{"compound": "CuGa₂AsS₂", "space_group": "I4̄m2, no. 119", "system": "-2% [100] uniaxial strain", "method": "rSCAN", "calculated electronic band gap [eV]": 0.38}